The reaction Si-N + H2 → Si-H + H-N of one molecule with one Si-N bond in hydrogenated amorphous SiCN with 39 atomic percent hydrogen (simulated as Si36N22C28H54) (at one 1.79 Å bond picked for a low transition state, with the attacked Si bonded to 1 N and 3 C, and the leaving N to 3 Si at angles of 106° and 115° to the bond) was studied in r2SCAN+rVV10 (remark: this method missed its lab check on reaction energies; the glass is a bond-switching model), where its reaction energy ΔE referenced to the isolated molecule and the bare glass, negative if favorable equals 0.17 eV.

aluminum-doped HfO2, monoclinic P21/c polymorph, 6.25% cation-site substitution, 1.56% of O sites vacant as compensation (clamped to the polar phase's (001) plane at -1% biaxial strain, in its own lowest orientation, one quasi-random Hf30Al2O63 cell) was studied in HSE06 on r2SCAN+rVV10 geometries (remark: not checked against measurements), where its calculated band gap (counting any defect levels) equals 5.71 eV.